Calculated properties

CSi2N4 (P21/m) by PBEsol -> shortest nearest-neighbor distance 1.434 Å
monoclinic ordered Hf0.5Ti0.5S2 (Pc) by r2SCAN -> shortest nearest-neighbor distance 2.351 Å
monoclinic Ga2Al3NP4 (Cm) by PBEsol -> shortest nearest-neighbor distance 1.917 Å
monoclinic Fe4Ni (C2/m) by PBE -> shortest nearest-neighbor distance 2.447 Å
monoclinic CoCu4 (C2/m) by PBEsol -> shortest nearest-neighbor distance 2.472 Å
Li2ScAg2 (C2/m) by PBEsol -> shortest nearest-neighbor distance 2.548 Å
monoclinic ordered In0.75Al0.25P0.5As0.5 (Cm) by PBEsol -> shortest nearest-neighbor distance 2.368 Å
monoclinic ZrO2 by PBE -> shortest nearest-neighbor distance 2.052 Å